Computed values

According to PBEsol, β-tungsten diphosphide(010) surface (16.7 Å thick layer) has a work function of 4.97 eV.

At the PBE level, RuIr(110) surface (P4/mmm, no. 123) (9.5 Å thick layer) shows a work function of 5.22 eV.

At the PBEsol+SOC level, B2 HfRu(110) surface (Pm-3m, no. 221) (13.6 Å thick layer) shows a work function of 4.34 eV.

According to PBEsol, O'3-sodium nickel oxide(100) surface (C2/m, no. 12) (10.0 Å thick layer) has a work function of 5.18 eV.